Computed values

* triclinic Cu4O4Sn (P1): r2SCAN+rVV10 (remark: the magnetic order is undecided) largest atomic moment 0.59 μB, size of the spin polarisation at Fermi level 2 %, lead of parallel spins over the best other order -52 meV per magnetic atom
* Mg3MnVO5 (Cm): r2SCAN+U density 4.39 g/cm³, energy above competing phases 38 meV/atom
* monoclinic Mg3NiSb (P2): r2SCAN+rVV10 computed band gap 0.00 eV
* rhombohedral Nb3U (R-3m): r2SCAN meta-GGA volume 18.6 Å³ per atom